optB88-vdW//rev-vdW-DF2 gives F/Ti5Si3(0001) adlayer system with atomic F on the mixed Si/Ti termination (supercell area of 1.44 nm²) (remark: not checked against measurements; its magnetic state may differ from rev-vdW-DF2's) a mean formation energy per adsorbate (4.2 per nm², against F2(g)) of -4.83 eV, a mean formation energy per adsorbate (6.3 per nm², against F2(g)) of -4.59 eV and a mean formation energy per adsorbate (8.3 per nm², against F2(g)) of -4.39 eV.
harmonic transition-state theory on r2SCAN+rVV10//rev-vdW-DF2 gives the reaction MoF* → Mo* + F* on Mo(321) precovered with 5.4 F per nm² (1.11 nm² cell) (remark: the same calculation in rev-vdW-DF2 missed its lab check on clean surfaces' barriers; the layer rearranges into a higher form than its reference, and a lower one may exist; may be too fast, as any rise to the separated fragments isn't counted) a log10 of the forward rate constant in s⁻¹ (200 °C) of 5.9, a log10 of the forward rate constant in s⁻¹ (300 °C) of 7.0 and a log10 of the forward rate constant in s⁻¹ (400 °C) of 7.8.
RPBE//r2SCAN+rVV10 gives the reaction AlMe2(OiPr) → C5H12AlO* + H* (by C-H scission, with the H going to the surface's N; AlMe2(OiPr) = isopropoxodimethylaluminium) on clean TiN(100) (surface cell area 1.16 nm²) (remark: r2SCAN+rVV10 missed its lab check on barriers) an activation barrier (from the adsorbed state) of 1.63 eV and a transition-state energy (relative to the separated reactants) of 0.90 eV.
hybrid DFT (HSE06) gives Al0.75Sc0.25N (wurtzite), B content 2.08% of cation sites (0 GPa, Al35Sc12BN48 quasirandom supercell, single configuration, one polar domain) (remark: the same calculation in r2SCAN+rVV10 missed its lab check) a piezoelectric constant d33 of 15.3 pm/V, a piezoelectric constant d31 of -5.6 pm/V, a piezoelectric constant d15 of -2.1 pm/V and a piezoelectric constant d33,f of a clamped film (along c) of 9.33 pm/V.
r2SCAN with HSE06 band edges gives the Ti_i defect in ordered Ge0.25Si0.75 (space group P-4m2) (chemically ordered alloy, growth conditions giving the lowest formation energy, Δμ(Ti) = -1.66 eV with respect to elemental Ti) (remark: a lower state may be missing; not checked against measurements) a formation energy with Fermi level at valence band top (charge +2) of 2.16 eV, a formation energy with Fermi level at valence band top (charge +1) of 2.29 eV, a formation energy with Fermi level at valence band top (charge -1) of 4.35 eV, a formation energy with Fermi level at valence band top (charge -2) of 5.81 eV and a formation energy with Fermi level in mid gap of 2.75 eV.
r2SCAN+rVV10 predicts that monoclinic Hf0.5Zr0.5O2, space group P21/c, doped with barium (3.12% of cation sites) and containing 1.56% compensating oxygen vacancies (unstressed, disorder represented by a single Zr16Hf15BaO63 quasirandom cell) has a mean Born effective charge of Ba of 2.88 e, a mean Born effective charge of Hf of 5.18 e, a mean Born effective charge of Zr of 5.24 e and a mean Born effective charge of O of -2.61 e.
ωB97M-V//r2SCAN+rVV10 predicts that the reaction Ru(tmm)(CO)3 → Ru(tmm)(CO)2* + CO (Ru(tmm)(CO)3 = tricarbonyl(trimethylenemethane)ruthenium) at a full inhibitor layer of tris(dimethylamino)(methyl)silane (bound by SiMe(NMe2)3 + H* → SiC5H15N2* + C2H7N; 1.4 per nm²), less one molecule per cell, on amorphous SiO2 with 4.1 OH/nm² (surface cell area 1.45 nm²) (remark: not checked against measurements; an unconfirmed saddle; one patch of a glass that a learned potential made; the slab has a lower form) has a transition-state energy (relative to the separated reactants) of 0.84 eV, an activation barrier (from the adsorbed state) of 1.69 eV and a shift of the transition-state energy by the inhibitor (inhibited less uninhibited surface, each at its best site) of 0.00 eV.
rev-vdW-DF2 predicts that the reaction N(CH3)2* → CH3NCH2* + H* on Si-terminated tetragonal MoSi2(112) has a C-H distance in the transition state (breaking bond) of 1.75 Å, a magnitude of the transition state's imaginary frequency (rigid slab) of 689 cm-1, a net Bader charge on the adsorbate in the transition state of -0.74 e and a zero-point correction to the forward barrier of -0.15 eV.
PBEsol ΔSCF on r2SCAN+rVV10 geometries gives a C atom (bonded to 3 H and O) of intact adsorbed MeOH on clean GaAs(110) (coverage = 0.74/nm2) (remark: its lab check passed, but had no case like this; less sure, as electrons probably drifted into a level that the hole pulls down) a core-level C 1s binding energy (from the vacuum level of the adsorbate-free surface, calibrated to one measured line) of 291.81 eV.
HISS gives V_O in amorphous In-Ga-Zn-O (In:Ga:Zn = 3:2:1 at. ratio) (structure 5, 174 atoms per cell, EF = EC, μ = ½E(O2)) (remark: a learned potential made the glass; not checked against measurements) a lowest formation energy plus long-range migration barrier (charge +2) of 4.58 eV.
HSE06 on r2SCAN geometries gives an In atom (bonded to 5 O; to 6 O without the defect; 3.71 Å from the defect) at an O vacancy (charge +2; the missing O was bonded to 2 In and 2 Zn; nearest metals In at 2.0 Å, Zn at 2.4 Å, In at 2.7 Å, Zn at 2.8 Å and In at 3.4 Å) in amorphous In-Ga-Zn oxide (In:Ga:Zn = 4:1:1) (remark: such values missed their lab check, which had only other elements; a learned potential made the glass; includes a lasting rearrangement of the glass; the sign means little, as η is near 1) a quadrupole coupling C_Q of ¹¹⁵In of -108 MHz.
scalar-relativistic r2SCAN predicts that the helium–tungsten neutral-atom pair in isolation (lowest-lying electronic state obtained) has an energy of the next electron configuration found above the lowest (2.4 Å apart) of 0.79 eV, an energy of the next electron configuration found above the lowest (2.6 Å apart) of 0.76 eV, an energy of the next electron configuration found above the lowest (2.8 Å apart) of 0.72 eV and an energy of the next electron configuration found above the lowest (3 Å apart) of 0.69 eV.